DFT-PBEsol predicts that a (101)-oriented surface of copper zirconium fluoride (Cu2ZrF8) in I422 (film 4.7 angstroms in thickness) has a net spin moment of 0.18 μB/atom. PBEsol+SOC gives a (110)-oriented surface of Cr-Ir compound Cr5Ir in P4/mmm (film 4.0 angstroms in thickness) (remark: doubtful) a net spin moment of 0.26 μB/atom. DFT-PBEsol predicts that a (100)-oriented surface of titanium manganese antimonide (TiMnSb) in P4/nmm (film 10.2 angstroms in thickness) (remark: doubtful) has a net spin moment of 0.16 μB/atom. PBEsol+U gives Ba2CoB2O6 in C2/m (remark: not the ground state) a net spin moment of 0.27 μB/atom. DFT (LDA) predicts that the Fe-Co-Ga compound FeCo3Ga2 in P4/mmm has a net spin moment of 0.85 μB/atom. TM gives the Pu-In compound PuIn in P4/mmm a net spin moment of 2.87 μB/atom. DFT-PBEsol predicts that a (101)-oriented surface of Fe-Ir-In compound FeIr5In4 in P4/mmm (film 11.9 angstroms in thickness) has a net spin moment of 0.34 μB/atom. DFT-r2SCAN predicts that a (100)-oriented surface of Co-Pd compound Co3Pd in I4/mmm (film 3.6 angstroms in thickness) has a net spin moment of 1.59 μB/atom. DFT-r2SCAN predicts that a (11-20)-oriented surface of Gd-Cd compound GdCd2 in P6/mmm (film 4.9 angstroms in thickness) has a net spin moment of 2.94 μB/atom. DFT-r2SCAN gives the (10-11) surface of ScFe6Ge6 in P6/mmm (3.8 Å film) (remark: not the ground state) a net spin moment of 1.09 μB/atom. DFT-HSE06 predicts that a (100)-oriented surface of Co-Ag-Cu compound CoAg3Cu2 in C2/m (film 12.3 angstroms in thickness) has a net spin moment of 0.32 μB/atom. DFT (LDA) gives a (0001) film of Pt3Ag2 (about 12 Å thick, with Ru for the outermost Pt) a net spin moment of 0.30 μB/atom. HISS gives a (11-20)-oriented surface of iron carbodiimide (FeCN2) in P6_3/mmc (film 6.1 angstroms in thickness) (remark: not the ground state) a net spin moment of 1.00 μB/atom. DFT-PBEsol predicts that the (100) surface of Co2Pt in Pnma (7.7 Å film) has a net spin moment of 1.33 μB/atom. HISS gives the (100) surface of Sc4FeCo3 in I4/mmm (10.8 Å film) a net spin moment of 0.30 μB/atom. DFT-r2SCAN gives a (100)-oriented surface of yttrium cobalt antimonide (YCoSb2) in P4/nmm (film 8.5 angstroms in thickness) a net spin moment of 0.28 μB/atom. DFT-PBEsol predicts that α-copper(II) orthovanadate in P-1 (remark: doubtful: a reported test of magnetic order or of stability may not show what is said of it) has a net spin moment of 0.08 μB/atom. DFT-PBEsol gives a (101)-oriented surface of Fe-Rh-Ga compound FeRh5Ga4 in P4/mmm (film 11.7 angstroms in thickness) a net spin moment of 0.41 μB/atom. mBEEF gives a (100)-oriented surface of neptunium palladium germanide (NpPd2Ge2) in I4/mmm (film 8.2 angstroms in thickness) a net spin moment of 0.90 μB/atom. DFT-PBEsol predicts that Mn3FeBC3 in Pm has a net spin moment of 0.66 μB/atom. DFT-PBEsol gives a (10-10)-oriented surface of Nb-Cr-Fe compound Nb2CrFe3 in P6_3/mmc (film 12.5 angstroms in thickness) a net spin moment of 0.45 μB/atom. DFT (LDA) predicts that a (100)-oriented surface of Mn-Ir-Ni compound MnIr2Ni6 in P-1 (film 8.6 angstroms in thickness) (remark: not the ground state) has a net spin moment of 0.73 μB/atom. HSE03 predicts that a (10-10)-oriented surface of Gd-Cu-Cd compound GdCuCd in P-62m (film 12.8 angstroms in thickness) has a net spin moment of 2.67 μB/atom. DFT-r2SCAN gives CoPtNiCuAl4 in I4mm a net spin moment of 0.15 μB/atom.